Compound	Symmetry	Functional	Result
zinc-blende HfC	F-43m	PET-OMat-S (machine-learned potential)	volume per atom 16.0 Å3/atom
Ca3AsPO8	R3m, #160	HSE06@PBE	theoretical band gap 6.55 eV